Calculated properties

Compound & Space group & Theory & Optical reflectivity R at 450 nm [%] & Optical reflectivity R at 550 nm [%] & Optical reflectivity R at 633 nm [%] & Optical reflectivity R at 650 nm [%] \\
\hline
SrCuZnGa$_{2}$ & I-4m2, No. 119 & r2SCAN meta-GGA & 47 & 55 & 60 & 61 \\
Ti3AgN & Cmcm & r2SCAN meta-GGA & 49 & 52 & 57 & 58 \\
La$_{2}$CuAu & P2$_{1}$/m, No. 11 & r2SCAN meta-GGA & 41 & 59 & 64 & 64 \\
MnF$_{3}$ (manganic fluoride) & Pm-3m, No. 221 & r2SCAN+U & 38 & 78 & 61 & 57 \\
Ca2Pd2Au & C2/c & r2SCAN meta-GGA & 48 & 48 & 54 & 55 \\
YPt2Sn & Cmcm & r2SCAN meta-GGA & 47 & 46 & 50 & 52 \\
VNi$_{2}$Cu & P4/mmm, No. 123 & r2SCAN meta-GGA & 63 & 59 & 61 & 61 \\
Ca$_{2}$CuAg$_{3}$ & Fmmm, No. 69 & r2SCAN meta-GGA & 62 & 71 & 70 & 68 \\